First-principles data

We ran CCSD(T)//ωB97X-D3(BJ) on the SnO⁻ + F dissociation channel of electron attachment to an isolated SnOF molecule (remark: not checked against measurements) and found that its Eth (thermochemical, 0 K) is 2.21 eV.
When scission of surface-bound Ti(CH₃)Cl₃ into surface-bound TiCl₃ and CH₃ on the N/Ti termination of TiN(100) is calculated with RPBE//rev-vdW-DF2, the forward activation barrier from the adsorbed reactant is 1.47 eV and the saddle-point energy with respect to the gaseous reactant is -0.16 eV.
We ran TASK on interstitial-type O defect near the boundary of non-crystalline Al₂O₃ on non-crystalline InGaZn₄O₇ (0.3 Å into the amorphous Al2O3 from interface 2, bonded to 1 Al + 1 O at charge 0, bonded to 2 Al + 1 Ga at charge -2) (remark: one site in one model; not converged with the cell's size; the same calculation in HSE06 missed its lab check) and found that its spacing of the (q/q−1) and (q+1/q) charge transition levels, U_eff = ε(q/q−1) − ε(q+1/q), at q = -1 is -0.22 eV.
We ran a collision-limit estimate on ωB97M(2)//PBE0-D3(BJ) on the gas-phase reaction In(SiCl3)Cl2 → InCl2 + SiCl3 (remark: not checked against measurements) and found that its upper limit of log10 k∞ (k∞ in s⁻¹) at 200 °C is -8.8, its upper limit of log10 k∞ (k∞ in s⁻¹) at 300 °C is -4.0 and its upper limit of log10 k∞ (k∞ in s⁻¹) at 400 °C is -0.6.